compound & case & functional & remark & initial-state ΔBE(O 1s) vs. the O mean in the defect-free film [eV] & change in the atom's initial-state O 1s binding energy on introducing the defect [eV] \\
\hline
amorphous InGaZnO4 generated with a cooling rate of 270 K/ps & O atom (bonded to 2 Ga and 1 Zn; 3.72 Å from the defect) at an O vacancy (charge +2; the missing O was bonded to 1 Ga and 2 Zn; nearest metals Zn at 2.2 Å, Zn at 2.4 Å, Ga at 2.5 Å, Ga at 2.7 Å and Ga at 2.7 Å) & r2SCAN & not checked against measurements; a learned potential made the glass; includes a lasting rearrangement of the glass; without the cell's charged background, about 0.2 eV higher per unit of positive charge; with the core hole its sign may differ & 0.05 & 0.07 \\